Computed values

When Ca5Sr3N4Se [Cm, monoclinic] is calculated with HSE (remark: doubtful: the cell and its end members may not have kept one structure), the ΔH_mix relative to Ca8N4Se (F-43m) and Sr8N4Se (F-43m) is -10.42 meV atom⁻¹.